{"compound": "monoclinic HgCd2S3", "space_group": "No. 8", "system": "Cl substituting for S (Cl_S) (site 2 of 6), 1 out of 18", "method": "HSE06 hybrid DFT", "computed widest gap near the Fermi level [eV]": 1.413, "computed gap between filled and empty levels [eV]": 0.000}